First-principles data

Crystal & Space group & Case & Functional & Remark & Result \\
\hline
beta-Si3N4 & P63/m & Hf on Si's site next to Si on N's site, charge -2, spin 1/2, on the N site with 3 Si at a mean 1.74 Å, about C1 symmetry, nucleus: Si with 1 N at 2.21 Å and 2 Si at 2.39 to 2.46 Å, part of the defect and with the most spin & DD-PBE0 on HSE06 geometries & - & N↑ − N↓ in the atom's Voronoi cell 0.313 electrons \\
Mo & Im3̄m & substitutional Ti-P pair (both on Mo sites), 108 atoms in the defect-free supercell & PBEsol on rescaled r2SCAN geometries & the same calculation in r2SCAN missed its lab check on indium's pairs in Cu and Ag & binding energy (most stable structure identified, positive for attraction and negative for repulsion) 0.019 eV \\
MgSiO₃ in non-crystalline form & - & reaction Si-O + H2 → Si-H + H-O of one molecule with one Si-O bond, one representative site: d(Si–O) = 1.68 Å, attacked Si neighbors 4 O, leaving O neighbors 2 Si + 1 Mg, ∠Si–O–X = 90°, 154° from this bond & PBE0-D3(BJ) on r2SCAN+rVV10 geometries & barely checked against measurements; a learned potential made the glass; probably about 0.2 eV too low, to judge by coupled cluster on molecules; the search is unsure in glasses with a metal & E(TS) − E(free molecule) − E(empty glass) 2.43 eV; E_a (from the molecule's lowest state next to the bond) 2.55 eV \\
a-Ga-Zn-O (cation ratio Ga:Zn = 2:1) & - & Ga atom (bonded to 4 O; 3.97 Å from the defect) at interstitial H (charge +1; as a hydroxyl; nearest metals Ga at 2.4 Å, Ga at 2.4 Å, Ga at 2.6 Å, Ga at 2.9 Å and Ga at 2.9 Å) & r²SCAN & not checked against measurements; a learned potential made the glass; includes a lasting rearrangement of the glass; without the cell's charged background, about 0.2 eV higher per unit of positive charge; with the core hole its sign may differ & Ga 1s binding energy shift without final-state effects, relative to the Ga average in the defect-free film -0.05 eV; defect-induced initial-state shift in the Ga 1s binding energy of the same atom -0.13 eV \\
homogeneous gas-phase protolytic reaction between SiCl(NH₂)₃ and NH₃ producing Si(NH₂)₄ and HCl & - & - & CCSD(T)//ωB97X-D3(BJ) & - & enthalpy of reaction at 298 K 38.1 kJ/mol \\
amorphous Ga-Zn oxide (Ga:Zn = 1:2) & - & O atom (bonded to 1 Ga and 3 Zn; 3.87 Å from the defect) at an O vacancy (charge +2; the missing O was bonded to 1 Ga and 2 Zn; nearest metals Zn at 2.3 Å, Zn at 2.6 Å, Ga at 2.9 Å, Zn at 3.1 Å and Zn at 3.1 Å) & r²SCAN & not checked against measurements; a learned potential made the glass; without the cell's charged background, about 0.2 eV higher per unit of positive charge; with the core hole its sign may differ & O 1s binding energy shift without final-state effects, relative to the O average in the defect-free film 0.44 eV; defect-induced initial-state shift in the O 1s binding energy of the same atom -0.10 eV \\
freestanding TiO₂ thin film with (110) surfaces and 4 cation layers derived from the orthorhombic α-PbO₂-type structure (Pbcn) & - & 2 adsorbed H₂O per face per 35 Å² surface unit cell, indices based on a 4.5 × 5.5 × 4.9 Å unit cell & r2SCAN+rVV10 & not checked against measurements & cation-plane spacing d(1–2), numbered from the outermost plane, mean of top and bottom 3.503 Å; cation-plane spacing d(2–3), numbered from the outermost plane, mean of top and bottom 3.500 Å \\
polar orthorhombic (Pca21) ZrO2 with Al on 3.12% of the cation sites and Cl on 1.56% of the anion sites & - & stress-free, one quasi-random Zr31AlO63Cl cell & r2SCAN+rVV10 & not checked against measurements & ε_∞ (mean) 5.01 \\